| crystal | space group | case | functional | mean distance from S to 2 Si neighbours (for the defect's S) [Å] | net spin moment [μB] |
|---|---|---|---|---|---|
| α-quartz silica | No. 154 | S substitutional on O, charge 0, C1 symmetry | DFT-r2SCAN | 2.076 | 0 |